Task: estimate the rev-vdW-DF2 result for Sn2Ge2SeTe3 in Pm (-2.25% uniaxial strain along [100]) (remark: doubtful: the gap is so narrow that the bands may be crossed or inverted).
Answer: calculated minimum vertical band gap 0.340 eV

Task: estimate the GFN1-xTB (tight binding) result for trigonal Ga5AlAs6 in P3m1, No. 156.
Answer: mean atomic volume 23.7 A^3/atom

As measured, unstrained In0.5Ga0.5As (alloy, F-43m) has a band gap of 0.75 eV.
Q: What does r2SCAN meta-GGA give for trigonal ordered In0.5Ga0.5As in P3m1, No. 156 (-1.5% (11-20) biaxial strain)?
A: The calculated energy band gap is 0.00 eV.

Measurements on Ga0.5In0.5P (alloy, F-43m) find a band gap of 1.9 eV (298 K, direct, random alloy (disordered Ga/In)).
Task: estimate the HSE06@PBE result for InGaP2 in P3m1.
Answer: calculated energy band gap 1.29 eV

Q: What does DFT (PBEsol) give for WP in I41md (on the lattice of TaP)?
A: The elastic constant C13 is 120.1 GPa, the elastic constant C33 is 263.9 GPa, the elastic constant C44 is 99.31 GPa, the Poisson's ratio from the Hill-averaged bulk and shear moduli is 0.265, the longitudinal acoustic velocity (polycrystalline average) is 5.241 km s⁻¹ and the polycrystalline transverse sound velocity is 2.965 km s⁻¹.

Q: What does DFT (PBE) give for monoclinic Ti4Mo4C5 in Cm, No. 8 (+1% (010) biaxial strain)?
A: The calculated energy band gap is 0.00 eV.

Q: What does PBE+D2 give for CoNi3Si4 in Pmc21 (+2.4% biaxial strain in the (001) plane)?
A: The electronic density of states near the Fermi level (within about 0.4 eV) is 0.319 states/eV per atom.

Q: What does DFT (PBEsol) give for orthorhombic LiMnO2 in Fddd, No. 70 (-2.25% (001) biaxial strain) (remark: doubtful)?
A: The conduction-band effective mass is 1.75 m0.